DFT results

| compound | symmetry | functional | result |
|---|---|---|---|
| HfNiAl intermetallic | P-62c | r2SCAN | net magnetic moment 0.00 μB per atom |
| GaI2Br | P2_1/c | r2SCAN+D4 | calculated band gap 2.97 eV |
| SrThF4 | I4/mcm | r2SCAN | net magnetic moment 0.00 μB per atom |
| La3Ni8 intermetallic | P-4m2 | r2SCAN | formation energy -0.20 eV per atom |
| tantalum osmium silicide TaOsSi | Pnma | r2SCAN | density 14.95 g/cm³; energy above competing phases -124 meV/atom; cohesive energy 7.52 eV/atom; states at Fermi level 0.57 per eV per atom |
| RbLiMg2Bi2 intermetallic | P4/nmm | HSEsol | volume 30.1 Å³ per atom |
| LiTaO2F2 | P4/nmm | r2SCAN+rVV10 | formation energy -3.20 eV per atom |
| Zr2NCl2 | R-3m | r2SCAN+rVV10 | calculated band gap 0.00 eV |
| PaHfS4 | C2/m | r2SCAN+rVV10 | density 6.01 g/cm³; energy above competing phases 112 meV/atom; cohesive energy 6.07 eV/atom; states at Fermi level 0.42 per eV per atom |
| Fe5Ir3 | Im-3m | r2SCAN | lead of parallel spins with both orders on one structure 70.2 meV per magnetic atom; change of the lead of parallel spins for each 1% more volume 1.92 meV per magnetic atom; excess volume of parallel spins over the opposed order 0.97 %; size of the moments with parallel spins over that in the opposed order 1.19 |
| defect chalcopyrite CdIn2Te4 | I-4 | r2SCAN+rVV10 | net magnetic moment 0.00 μB per atom |
| CaSn(BO3)2 | R-3 | HSE06 | net magnetic moment 0.00 μB per atom |